Calculated properties

According to rev-vdW-DF2, the neutral Se vacancy (site 5 of 5) in Pt₃TeSe₅ (P3m1, trigonal) (36-site supercell, all Δμ = 0 relative to the elemental phases) (remark: doubtful: it includes the strain energy of another functional's geometry) has a formation energy E_f of 1.9 eV.

According to r2SCAN, the (10-10) surface of CoNi₂Si₆ (P-3m1, trigonal) (6.6 Å thin film) (remark: doubtful) has a near-Fermi-level density of states (DOS, window half-width ≈ 0.2 eV) of 0.491 states/eV per atom.

At the LDA level, a 2D sheet of YMoSe₃ (P3m1, trigonal) (2 layers thick) shows an energy of cleavage of 0.3 J m⁻².

At the RPBE level, the (0001) surface of InCu₃O₂ (R-3m, rhombohedral) (13.0 Å thin film) shows an electron affinity of 3.8 eV.

At the PBE level, Cr on the W site in WHfO₄ (Cmmm, orthorhombic) (substitution level 1/4) shows a unit cell dimension a of 6.764 Å, a cell length b of 6.875 Å, a c lattice constant of 3.110 Å, a mean dopant–neighbour distance over the 6 closest atoms of 2.057 Å and a relative change in volume per atom of -1.018 %.

At the PBEsol level, Ni₃Si (P4/mmm, tetragonal) ((001) biaxial strain, ε∥ = +2%) shows a near-Fermi-level density of states (DOS, window half-width ≈ 0.4 eV) of 0.524 states/eV per atom.

At the r2SCAN level, the (111) surface of ThTl₃ (Pm-3m, cubic) (11.0 Å thin film) (remark: doubtful) shows a near-Fermi-level density of states (DOS, window half-width ≈ 0.2 eV) of 0.368 states/eV per atom.

At the PBEsol level, the (010) surface of Cd₃S₂Se (Imm2, orthorhombic) (12.6 Å thin film) shows a computed Eg of 1.2 eV.

At the r2SCAN level, a neutral O interstitial in Pt₂Al₃ (P-3m1, trigonal) (30-atom supercell at -0.8% (0001) epitaxial strain) shows a near-Fermi-level density of states (DOS, window half-width ≈ 0.4 eV) of 0.193 states/eV per atom.

According to r2SCAN, the neutral Zn vacancy (4-fold site) in CaZn₂AsSb (P3m1, trigonal) (30-site supercell, all Δμ = 0 relative to the elemental phases) (remark: doubtful: it includes the strain energy of another functional's geometry) has a formation energy E_f of 1.1 eV.

At the optB86b-vdW level, SnGe (Fmmm, orthorhombic) (remark: doubtful: it includes the strain energy of another functional's geometry) shows a heat of formation of 0.1 eV atom⁻¹.

At the LAK level, In₄AsP₂Sb (P-42m, tetragonal) shows a harmonic mean of the directional hole effective masses of 0.084 m_0 and an excess enthalpy over a mechanical mixture of P-43m In₄P₃Sb and P-43m In₄As₃Sb of 2.126 meV per atom.